## NbPt3 (space group Pm-3m)
r²SCAN results
ΔEf: -0.6 eV per atom

## Bi6IrO12 (space group P-1)
r²SCAN results
net magnetic moment μ: 0.0 μB/atom

## CuGeC (space group P-3m1), without spin polarization
r²SCAN results
average volume per atom: 13 Å^3/atom

## Sr9Mo7O24 (space group R-3)
r²SCAN results
ΔEf: -2.7 eV per atom

## γ-CuI (space group F-43m), (100) surface
r²SCAN results
remark: may be polar
surface energy σ: 1.0 J m-2

## Co3In (space group Cmcm)
r²SCAN results
ΔEf: 0.2 eV per atom

## BaAl2TeO6 (space group Pc)
r²SCAN results
average volume per atom: 13 Å^3/atom

## Al2TeO6 (space group P42/mnm)
a learned potential, at 300 K with vibrations, on a structure that the potential relaxed and DFT didn't results
vibrationally corrected equilibrium volume at room temperature (machine learning interatomic potential): 9.56 Å^3/atom